Calculated properties

Q: What does GGA-PBEsol give for SnSi7Ge8 [#115] (at 4 GPa)?
A: The lattice parameter a is 3.905 angstrom, the unit-cell edge length c is 22.07 angstrom, the theoretical density is 4.422 g/cm^3, the mean NN distance is 2.379 angstrom, the shortest Sn–neighbor distance in the first coordination shell is 2.540 angstrom and the distance from Sn to its farthest first-shell neighbor is 2.540 angstrom.

Q: What does GGA-PBEsol give for CrZrCN [R3m] (-1% biaxial strain in the (0001) plane) (remark: not the ground state)?
A: The lattice parameter a is 3.111 angstrom, the unit-cell edge length c is 14.69 angstrom, the theoretical density is 6.847 g/cm^3, the mean NN distance is 2.124 angstrom, the shortest C–neighbor distance in the first coordination shell is 2.063 angstrom and the distance from C to its farthest first-shell neighbor is 2.274 angstrom.

Task: estimate the PBE+D3(BJ) result for ZrS2 [P-3m1] (-1.5% biaxial strain in the (0001) plane).
Answer: lattice parameter a 3.579 angstrom, unit-cell edge length c 5.748 angstrom, theoretical density 4.045 g/cm^3, mean NN distance 2.546 angstrom, shortest Zr–neighbor distance in the first coordination shell 2.546 angstrom and distance from Zr to its farthest first-shell neighbor 2.546 angstrom
Experimentally, unstrained ZrS2 (CdI2 type, P-3m1) has a = 3.68, c = 5.85 Å. Experimentally, unstrained ZrS2 (P-3m1) has a density of 3.82 g/cm³ (pycnometry).

Task: estimate the GGA-PBE result for Hf5CN4 [R-3m] (+0.75% uniaxial strain along [1-100]).
Answer: lattice parameter a 3.244 angstrom, unit-cell edge length c 39.32 angstrom, theoretical density 13.41 g/cm^3, mean NN distance 2.268 angstrom, shortest N–neighbor distance in the first coordination shell 2.263 angstrom and distance from N to its farthest first-shell neighbor 2.330 angstrom